DFT results

monoclinic hafnium(IV) oxide [P2_1/c], complex formed by a Mg atom occupying a Hf lattice site and a S atom occupying an O lattice site (Mg_Hf–S_O), charge +1, spin 1/2, on the O site with 3 Hf at a mean 2.08 Å, about C1 symmetry, nucleus: O with 4 Hf at 2.12 to 2.37 Å, 3.14 Å from the atom with the most spin by PBEsol on HSE06 geometries (remark: this charge is never the stable one) → isotropic part of the ¹⁷O hyperfine tensor -4.42 MHz, ¹⁷O dipolar hyperfine coupling T (A∥ = a_iso + 2T) -4.34 MHz, ¹⁷O NQCC -0.97 MHz, net unpaired spin inside the atomic Voronoi polyhedron 0.032 electrons